TASK run on V_O defect in the vicinity of the interface between Al2O3 and the In-terminated (001) surface of InAs, 1.1 Å into the amorphous Al2O3 from interface 2, the lower cation-terminated (001) face of InAs against Al2O3, at a site bonded to 2 Al + 1 In (remark: one site in one model; not converged with the cell's size; a lower structure may be missing; the same calculation in HSE06 missed its lab check) finished: disproportionation energy U_eff for 2 D^q → D^(q+1) + D^(q−1), q = +1 = -0.63 eV
PBEsol run on Rh (Fm-3m), solute Al on the (111) surface, unreconstructed, with the B step (close-packed, with a triangular microfacet), on the vicinal (332) surface with terraces 12.3 Å wide, one Al per 8.0 Å of step, with Al as an adatom on the terrace, in an fcc hollow (remark: not checked against measurements; on a coarse k-mesh) finished: E − E(adatom at its most stable terrace site) = 0.10 eV
r²SCAN run on cubic SiC (3C, F-43m) with 3.12% of the silicon atoms replaced by selenium (1.5×10²¹ cm⁻³), periodic array of neutral dopants, at the undoped r2SCAN lattice, site symmetry -43m (remark: not checked against measurements; another form is close in energy, and other methods may prefer it) finished: spin–orbit coupling (SOC) contribution to the Fermi level position above the conduction band bottom for rigid-band filling of the pure host to the same electron density = 0.000 eV
r²SCAN run on diamond-cubic Ge (Fd-3m), Rh on Ge's site, in its lowest form at each charge finished: lowest principal value of the force dipole tensor at defect charge q = 0 (positive when it dilates the crystal) = -4.7 eV, P2 (q = 0), elastic dipole tensor eigenvalue with P1 ≤ P2 ≤ P3 (positive for expansion) = -3.6 eV, largest principal value of the elastic dipole tensor in charge state 0 (positive for lattice expansion) = 3.5 eV
PBEsol run on polar orthorhombic (Pca21) ZrO2 with Sr on 3.12% of the cation sites and W on 3.12% of the cation sites, stress-free, one quasi-random Zr30SrWO64 cell, lowest unconstrained path found for polarization reversal in 32 formula units (remark: not checked against measurements) finished: polarization reversal barrier = 17.8 meV per formula unit
r²SCAN run on In-Zn-O in the amorphous phase (In:Zn at. ratio 1:3), Zn atom (bonded to 5 O; 3.01 Å from the defect) at an O vacancy (charge +2; the missing O was bonded to 4 Zn; nearest metals Zn at 1.8 Å, Zn at 1.9 Å, Zn at 2.0 Å, Zn at 2.1 Å and Zn at 3.0 Å) (remark: not checked against measurements; a learned potential made the glass; without the cell's charged background, about 0.2 eV higher per unit of positive charge; with the core hole its sign may differ) finished: initial-state Zn 1s core-level binding energy shift relative to the Zn average in the defect-free film = -0.14 eV, initial-state Zn 1s core-level binding energy shift relative to the same atom in the defect-free structure = -0.07 eV
PBEsol ΔSCF on r²SCAN+rVV10 geometries run on a-HfO2 (6.7 OH/nm²), F atom (bonded to C, and to Hf of the surface) of intact adsorbed CH2F2, coverage 0.84 per nm² (remark: its lab check passed, but had no case like this; one small patch, and a learned potential made the glass) finished: binding energy Eb of the fluorine 1s level with respect to the vacuum level of the surface without adsorbates (calibrated to one measured line) = 692.59 eV
r²SCAN ΔSCF on r²SCAN+rVV10 geometries run on clean Al(111), surface Al atom (bonded to 9 Al, and to F of the adsorbate; 0.3 Å above the adsorbate-free surface's top heavy atom) beside reacted SF6 (split into F3S (with no bond to the surface) and 3 × F (on Al)), coverage 0.91 per nm² (remark: its lab check passed, but had no case like this; other products may be lower) finished: EB(Al 2p3/2) (EF = 0, calibrated to one experimental line) = 72.96 eV, Al 2p3/2 core-level shift with respect to the substrate line = 0.31 eV, ΔBE_initial(Al 2p3/2) vs. substrate peak = 0.08 eV, final-state contribution to the Al 2p3/2 core-level shift relative to the substrate peak = 0.23 eV